formula; symmetry; system; method; remark; result
Cu2 Pd2 Zn1; #139; on the lattice of Pd2Au2Zn; HSE06; -; lowest Γ-point phonon frequency excluding acoustic modes (imaginary reported as negative) 65.93 cm⁻¹
MgCdSSe; P3m1; -; MACE-MPA-0 (machine-learned potential); -; V/N 26.7 Å³ per atom
Au2 Cs3 I1; #71; -3% uniaxial strain along [001], other dimensions held; r2SCAN+SOC; -; computed smallest direct gap 2.990 eV
Bi4 O4 S3; #38; -; LDA; doubtful; hole conductivity effective mass (directional harmonic mean) 0.575 m0
Al2 In1 N1 P2; #119; -; CAM-B3LYP; -; computed smallest direct gap 4.026 eV
MgZnTe2; P-4m2; -2.25% biaxial strain in the (001) plane, other dimensions held; r2SCAN+D4; without LO-TO splitting; top zone-centre optical mode 324 cm⁻¹
Al2 As3 In3 P2; #160; -1% biaxial strain in the (0001) plane; EV93; -; computed energy gap 1.01 eV
F2 Ra2 Te1; #139; -; HSE06; -; computed energy gap 3.31 eV